Simulation summary

Within HSE06 hybrid DFT, hexagonal SnBr2 in P6_3/m is found to have an energy of formation of -0.9 eV per atom. As measured, SnBr2 (Pnma) has a formation enthalpy of -63.6 kcal/mol (single crystal, 298 K).
tetragonal BaY4In5 in P4/mmm was studied in r2SCAN+SOC, where its energy of formation equals -0.6 eV per atom.
W4S6TeSe in Pm was studied in rev-vdW-DF2, where its energy of formation equals -0.8 eV per atom.
Within PET-OMAD-S (machine-learned potential), hexagonal Zr2Mo3Ir in P6_3/mmc is found to have an energy of formation of -0.4 eV per atom.